Computed values

the reaction NH2* + O* → NH* + OH* on Al/Sc-terminated Al3Sc(111) | RPBE//rev-vdW-DF2 (remark: not checked against measurements) | ΔE of reaction with adsorbates at infinite separation 0.58 eV
gaseous CF3COMe, name: 1,1,1-trifluoroacetone | CCSD(T)//ωB97X-D3(BJ) | ionization energy without geometry relaxation 11.00 eV | IE_ad 10.60 eV | electron affinity (adiabatic) 0.09 eV
HCOOH on the siloxane-terminated α-quartz SiO$_{2}$(0001) surface, not dissociated, surface concentration 0.70E14 cm-2 | r²SCAN+rVV10 | adsorbate net charge from Bader analysis -0.01 e | ΔE$_{vac}$ on adsorption 0.00 eV
monoclinic HfO$_{2}$(001) with a bridging hydroxyl coverage of 7.6 OH/nm², reaction O-H* + Hf(NMe2)4 → O-Hf(NMe2)3* + HNMe2 (first ligand exchange), lateral cell area of 1.06 nm² | r²SCAN+rVV10 | ΔZPE_ads before reaction 0.02 eV | ZPE correction to the reaction energy, separated reactants → separated products 0.00 eV
process CoBr$_{2}$(g) + e⁻ → CoBr(g) + Br⁺(g) + 2e⁻ | ωB97M-V//ωB97X-D3(BJ) (remark: not checked against measurements) | thermochemical threshold at 0 K 15.15 eV
amorphous 1:1:4 indium-gallium-zinc oxide, In atom (bonded to 6 O; 3.76 Å from the defect) at an O vacancy holding one H (charge -1; as H on metal; the missing O was bonded to 1 In and 3 Zn; nearest metals Zn at 1.6 Å, Zn at 1.8 Å, In at 2.0 Å, Zn at 2.1 Å and Zn at 3.5 Å) | LAK on r²SCAN geometries (remark: such values missed their lab check, which had only other elements; a learned potential made the glass; it may ionize in a larger cell; metals trap two of the electrons, and in HSE06 such forms are almost never as stable as charge +1) | ¹¹⁵In quadrupolar coupling constant C_Q 177 MHz
1/2 Ga$_{2}$Br$_{6}$(s) → GaBr$_{3}$(g), crystal of discrete molecules packed in P21/c, 2 f.u. in the primitive cell | rev-vdW-DF2 (remark: this method missed its lab check on differences between like compounds; this functional's sublimation energies depend on the pseudopotentials) | static sublimation energy without vibrational contributions 91.0 kJ/mol | Δ$_{sub}$H at 298 K 86.1 kJ/mol
rutile tin(IV) oxide, substitutional Ca on the Sn site, q = -2, defect density 1×10²⁰ cm⁻³, without phonon-carrier scattering, orientational average | PBEsol (partly with r²SCAN force constants) + T-matrix and Boltzmann transport (remark: the same calculation in r2SCAN missed its lab check on dopants that give free carriers; the defect's scattering is probably a little low) | relative decrease in lattice thermal conductivity κ$_{L}$ at 300 K 19 % | additional thermal resistivity at 300 K 6.3 m K/kW